First-principles data

Crystal	Case	Theory	Remark	Energy of reaction of ½N2 with the oxygen vacancy of charge 0 to give a filled site of charge -1 (Fermi level at the bottom of the conduction band, negative if energetically favourable) [eV]	Energy of reaction of ½N2 with the oxygen vacancy of charge +2 to give a filled site of charge -1 (Fermi level at the bottom of the conduction band, negative if energetically favourable) [eV]
substitutional N at the O site in low-density amorphous InGaZnO4 (ρ = 5.53 g/cm³)	on a fourfold-coordinated O site with In neighbors at 2.13, 2.16, 2.22 and 2.34 Å in the defect-free host	r²SCAN	a learned potential made the glass; not checked against measurements, and a related check on crystals missed; one site in one model	0.38	-0.40